crystal	case	theory	remark	intrinsic coercive field from the maximum slope of the switching path, forward [MV/cm]	backward-switching intrinsic E_c, from the steepest gradient of the energy–polarization path [MV/cm]
polar o-phase of HfO2 (Pca2₁)	(001) film at -1% in-plane biaxial strain, single-domain switching, polar and nonpolar (spacer) layers trading places	DFT (r2SCAN)	the same calculation in r2SCAN+rVV10 missed its lab check; real films switch at far lower fields	20.3	20.3
wurtzite GaN with Sc on 8.33% of the cation sites	stress-free, one quasi-random Ga44Sc4N48 cell, uniform polarization reversal through the layered hexagonal structure	DFT-PBEsol	the same calculation in r2SCAN+rVV10 missed its lab check; real films switch at far lower fields	34.2	34.5
Al-doped polar orthorhombic Hf0.5Zr0.5O2 (Pca2₁) with Al on 6.25% of cation sites and charge-compensating vacancies on 1.56% of O sites	(111) thin film, in-plane biaxial strain -2%, one Hf15Zr15Al2O63 quasirandom supercell, homogeneous ferroelectric switching along the Pbcm path in which O²⁻ penetrates the cation planes	r2SCAN+rVV10	this method missed its lab check; the polar phase is strongly distorted; real films switch at far lower fields	17.1	14.0
Ca-doped polar orthorhombic HfO2 (Pca2₁) with Ca on 3.12% of cation sites and charge-compensating vacancies on 1.56% of O sites	biaxially strained (+3%) (111) film, single Hf31CaO63 SQS, coherent polarization reversal through the tetragonal structure	DFT-PBEsol	the same calculation in r2SCAN+rVV10 missed its lab check; the tetragonal structure is no minimum here, so the path may pass by others; real films switch at far lower fields	7.8	12.1
V- and N-doped o-HfO2 (Pca2₁), V on 3.12% of cation sites and N on 1.56% of anion sites	unstressed, one Hf31VO63N SQS, uniform polarization inversion, polar → tetragonal → reversed polar	r2SCAN+rVV10	this method missed its lab check; the tetragonal structure is distorted; real films switch at far lower fields	20.6	21.2
polar o-ZrO2 with 18.8% of the cations replaced by Ce	unstressed, one Zr26Ce6O64 SQS, uniform polarization inversion, polar → tetragonal → reversed polar	DFT (r2SCAN)	the same calculation in r2SCAN+rVV10 missed its lab check; real films switch at far lower fields	3.7	3.7
polar o-phase of ZrO2 (Pca2₁)	(111) film, ε_biax = +3%, homogeneous ferroelectric switching, oxygen-crossing path, Pbcm intermediate structure	DFT-PBEsol	the same calculation in r2SCAN+rVV10 missed its lab check; real films switch at far lower fields	15.3	15.3
wurtzite AlN co-doped with Ca (8.33% of cation sites) and Si (8.33% of cation sites)	(0001) layer under equibiaxial strain of -1%, one Al40Ca4Si4N48 special quasi-random cell, domain-wall-free polarity inversion through the h-BN-like layered structure	DFT (LDA)	the same calculation in r2SCAN+rVV10 missed its lab check; real films switch at far lower fields	43.6	44.1